crystal, system, functional, remark, result
the reaction Mo(CH2CHCH2)(CO)* → Mo(CH2CHCH2)* + CO* on Mo(110), -, optB88-vdW//rev-vdW-DF2, this method puts whole depositions too far uphill, reaction energy at infinite separation of the adsorbed species 0.59 eV
pristine Ru(0001), "reaction nPrCOOH → C4H7O2* + H* (by O-H scission; nPrCOOH = butanoic acid), in-plane cell area 1.01 nm²", r2SCAN+rVV10, not checked against measurements, "reaction energy from the separated reactants to the adsorbed products, with the surface annealed -2.39 eV"
SiO₂ (amorphous), "reaction Si-O + H2 → Si-H + H-O of one molecule with one Si-O bond, representative scissile bond of 1.62 Å, attacked Si center 4-fold coordinated by O, departing O 2-fold by Si with a bond angle of 139°", r2SCAN+rVV10, this method missed its lab check on reaction energies; a learned potential made the glass, overall reaction energy from the free gas molecule and guest-free glass to the product (negative if downhill) 1.53 eV